DFT results

| Formula | Space group | Method | Result |
|---|---|---|---|
| tavorite LiFe(PO₄)(OH) | - | r2SCAN+U | O rms displacement from equilibrium along a, ⟨u_a²⟩^(1/2), at 298 K 0.081 Å; b-axis RMS displacement of O at 298 K 0.083 Å; root-mean-square displacement of oxygen along the c axis at 298 K 0.089 Å |
| Cd₄Se₃S | Pmn2₁ | r2SCAN+rVV10 | Cd rms displacement from equilibrium along a, ⟨u_a²⟩^(1/2), at 298 K 0.145 Å; b-axis RMS displacement of Cd at 298 K 0.148 Å; root-mean-square displacement of cadmium along the c axis at 298 K 0.152 Å; Se rms displacement from equilibrium along a, ⟨u_a²⟩^(1/2), at 298 K 0.129 Å; b-axis RMS displacement of Se at 298 K 0.131 Å; root-mean-square displacement of selenium along the c axis at 298 K 0.134 Å |
| Ag₂Zn₃F₈ | C2/m | r²SCAN | F rms displacement from equilibrium along a, ⟨u_a²⟩^(1/2), at 298 K 0.172 Å; b-axis RMS displacement of F at 298 K 0.145 Å; root-mean-square displacement of fluorine along the c axis at 298 K 0.150 Å |
| Ca2La3Sb3O14 | R-3m | r²SCAN | root-mean-square displacement of oxygen along the c axis at 298 K 0.082 Å; rms vibrational amplitude of oxygen in a direction perpendicular to c at 298 K 0.078 Å |
| La6BiO12 | R-3 | r²SCAN | root-mean-square displacement of lanthanum along the c axis at 298 K 0.074 Å; rms vibrational amplitude of lanthanum in a direction perpendicular to c at 298 K 0.079 Å; root-mean-square displacement of bismuth along the c axis at 298 K 0.063 Å; rms vibrational amplitude of bismuth in a direction perpendicular to c at 298 K 0.064 Å; root-mean-square displacement of oxygen along the c axis at 298 K 0.093 Å; rms vibrational amplitude of oxygen in a direction perpendicular to c at 298 K 0.094 Å |
| Cd2SiO4 | Fddd | r²SCAN | O rms displacement from equilibrium along a, ⟨u_a²⟩^(1/2), at 298 K 0.094 Å; b-axis RMS displacement of O at 298 K 0.092 Å; root-mean-square displacement of oxygen along the c axis at 298 K 0.088 Å |
| orthorhombic PtGe | - | r²SCAN | Pt rms displacement from equilibrium along a, ⟨u_a²⟩^(1/2), at 298 K 0.078 Å; b-axis RMS displacement of Pt at 298 K 0.085 Å; root-mean-square displacement of platinum along the c axis at 298 K 0.073 Å; Ge rms displacement from equilibrium along a, ⟨u_a²⟩^(1/2), at 298 K 0.078 Å; b-axis RMS displacement of Ge at 298 K 0.077 Å; root-mean-square displacement of germanium along the c axis at 298 K 0.074 Å |
| NZP-type SrZr₄(PO₄)₆ | - | r²SCAN | root-mean-square displacement of oxygen along the c axis at 298 K 0.123 Å; rms vibrational amplitude of oxygen in a direction perpendicular to c at 298 K 0.118 Å |
| Sc₆IrO₁₂ | R3̄ | r²SCAN | root-mean-square displacement of scandium along the c axis at 298 K 0.067 Å; rms vibrational amplitude of scandium in a direction perpendicular to c at 298 K 0.072 Å; root-mean-square displacement of iridium along the c axis at 298 K 0.051 Å; rms vibrational amplitude of iridium in a direction perpendicular to c at 298 K 0.052 Å; root-mean-square displacement of oxygen along the c axis at 298 K 0.075 Å; rms vibrational amplitude of oxygen in a direction perpendicular to c at 298 K 0.082 Å |
| CuSn(NH₃)₂(OH)₆ | P1̄ | r2SCAN+rVV10 | Cu rms displacement from equilibrium along a, ⟨u_a²⟩^(1/2), at 298 K 0.113 Å; b-axis RMS displacement of Cu at 298 K 0.120 Å; root-mean-square displacement of copper along the c axis at 298 K 0.111 Å; Sn rms displacement from equilibrium along a, ⟨u_a²⟩^(1/2), at 298 K 0.093 Å; b-axis RMS displacement of Sn at 298 K 0.093 Å; root-mean-square displacement of tin along the c axis at 298 K 0.101 Å |
| Sr₃LaRhO₆ | R3̄c | r²SCAN | root-mean-square displacement of oxygen along the c axis at 298 K 0.079 Å; rms vibrational amplitude of oxygen in a direction perpendicular to c at 298 K 0.089 Å |
| Cu2InGaTe4 | I-42m | r2SCAN+rVV10 | root-mean-square displacement of tellurium along the c axis at 298 K 0.103 Å; rms vibrational amplitude of tellurium in a direction perpendicular to c at 298 K 0.107 Å |